DFT results

According to AM05, Pd3InSn2Sb6 (R-3) (remark: doubtful: it includes the strain energy of another functional's geometry) has a formation energy of -0.2 eV/atom.

According to optB86b-vdW, PtCu5 (P2/m) (remark: doubtful: it includes the strain energy of another functional's geometry) has a formation energy of -0.1 eV/atom.

At the BEEF-vdW level, ordered AuBTe₀.₂₅S₀.₂₅Se₁.₅ (#1) shows a formation energy of 0.1 eV/atom.

At the vdW-DF-C09 level, Ag₅SbSe₄ (#12) (remark: doubtful: it includes the strain energy of another functional's geometry) shows a formation energy of 0.0 eV/atom.

According to MS0, Ca₂NiN₂ (#12) (remark: doubtful: it includes the strain energy of another functional's geometry) has a formation energy of -0.6 eV/atom.

Measurements on RuSi2 (phase not stated) find a formation enthalpy of -16 kcal/mol (298 K). According to RPA@r2SCAN, RuSi₂ (#123) has a formation energy of -0.3 eV/atom.

At the BLYP level, AlHf₂NbO₈ (#119) (remark: doubtful: it includes the strain energy of another functional's geometry) shows a formation energy of -3.2 eV/atom.

According to DFT (PBEsol), Hf₂LiNi₃Al₂ (#156) has a formation energy of -0.5 eV/atom.

At the r2SCAN meta-GGA level, MgZn₂O₃ (#164) shows a formation energy of -2.1 eV/atom.

According to r2SCAN meta-GGA, C2N4O4Se3 (C2/c) (remark: doubtful: it includes the strain energy of another functional's geometry) has a formation energy of 0.4 eV/atom.

According to r2SCAN meta-GGA, TaAg (#123) has a formation energy of 0.4 eV/atom.

At the OFR2 level, Ta₂Mn₃Co (#166) (remark: doubtful: it includes the strain energy of another functional's geometry) shows a formation energy of -0.2 eV/atom.